{"compound": "scheelite-type YVO4", "space_group": "I41/a", "method": "LDA+U", "computed largest gap near EF [eV]": 2.958, "computed energy separation between the highest filled and lowest empty states [eV]": 2.958, "observed": "YVO4 (I41/amd): band gap 3.5 eV"}